Calculations on HCHO adsorbed on Si(100)-(2×1), with one Cl on each dimer atom (coverage 0.85 per nm², reacted: its O on 1 Si, its C on 1 Si, inserted into a surface bond, and in the surface 1 Si-Si bond opened) with ωB97M-V//r2SCAN+rVV10 (remark: not checked against measurements; other products may be lower) yield an adsorption energy with surface reaction, referenced to the gas-phase molecule (exothermic negative) of -1.45 eV.
Calculations on GeH2/α-cristobalite SiO2(101), single-silanol density 4.9 nm⁻² (coverage 0.61 per nm², reacted: GeOH3 (with OH from the surface, on Si)) with r2SCAN+rVV10 (remark: this method missed its lab check; other products may be lower) yield an adsorption energy with surface reaction, referenced to the gas-phase molecule (exothermic negative) of -1.02 eV.